First-principles data

rev-vdW-DF2 run on ordered GaSe0.75S0.25 (space group P3m1, trigonal), neutral antisite S on the Se sublattice (site 4 of 6), 48 atoms per supercell, pure elements as reference finished: defect formation energy = -0.4 eV
rigid-ion Morse (force field) run on ordered Ba0.5Sr0.5Ti0.5Zr0.5O3 (space group Pmmm, orthorhombic) finished: bulk modulus = 172 GPa
WC run on ordered Hg0.75Zn0.25Se0.5Te0.5 (space group Cm, monoclinic), (010) face, 4.4 Å thin film (remark: doubtful: it includes the strain energy of another functional's geometry) finished: surface energy = 0.3 J/m²
mBJ run on InGa3Al2N6 (space group P3m1, trigonal) finished: theoretical widest gap near the Fermi level = 2.036 eV, theoretical gap between filled and empty levels = 2.036 eV
DFT (r2SCAN) run on SnGeSi4O12 (space group C2, monoclinic) finished: theoretical band gap = 4.3 eV
r2SCAN+rVV10 run on TaSnS2 (space group P63/mmc, hexagonal), (11-20) face, 6.6 Å thin film (remark: doubtful: it includes the strain energy of another functional's geometry) finished: surface energy = 1.3 J/m²
DFT (r2SCAN) run on PbCdSeTe (space group R3m), neutral Te vacancy, 28-atom cell finished: mean outward shift of the defect site's first shell of neighbours = -0.115 Å, largest shift of a host atom = 0.465 Å
MACE-MPA-0 (machine-learned potential) run on thortveitite-type In2Ge2O7 (space group C2/m), (110) surface, 15.7 Å film finished: surface energy = 0.7 J/m²